First-principles data

rev-vdW-DF2 predicts that the reaction NHNH* → NHN* + H* on Rh(100) has a nitrogen-hydrogen distance in the activated complex (bond being broken) of 1.49 Å, a modulus of the imaginary harmonic frequency of the transition structure on a rigid slab of 1098 cm⁻¹, a net adsorbate charge at the transition state from Bader analysis of -0.51 e and a change in forward activation energy on including zero-point energy of -0.19 eV.